Simulation summary

- Heusler MnCo2Sn, substitutional platinum on the tin site, substitution level 1/8: DFT (PBEsol) density of states N(E) averaged over approximately EF ± 0.4 eV 0.555 states/eV per atom, spin polarization near EF 18.45 %, net spin magnetic moment per cell 41.96 Bohr magnetons, maximum atom-resolved spin moment 3.147 Bohr magnetons
- LaPt4CuGa2 in R-3m, no. 166: r²SCAN+D3(BJ) density of states N(E) averaged over approximately EF ± 0.4 eV 0.394 states/eV per atom